DFT results

We ran DFT (r2SCAN) on W2CuPt in #25 (cell parameters taken from W2IrPt) and found that its D(E) averaged from about 0.2 eV below to about 0.2 eV above EF is 0.491 states/eV per atom and its average vF is 4.355 10⁵ m/s.
We ran DFT-PBE on LiErTa in #194 and found that its D(E) averaged from about 0.2 eV below to about 0.2 eV above EF is 2.406 states/eV per atom, its electron spin polarization in an energy window around EF is -55.29 % and its highest spin moment of any atom is 2.563 μ_B.